First-principles data

formula; space group; method; result
Sc2RuNi; Fm-3m; r2SCAN; bulk modulus B_0 137 GPa
C1 Sn1 Y1 Zr1; P63mc; MACE-MPA-0 (machine-learned potential); lowest zone-center optical phonon frequency (negative if imaginary) 41.81 cm-1
S1 Te4 Zn5; Imm2; PBEsol; mean atomic volume 26 A^3/atom
BaMg3Te4; P63/mmc; PBEsol; formation energy per atom -1.0 eV atom⁻¹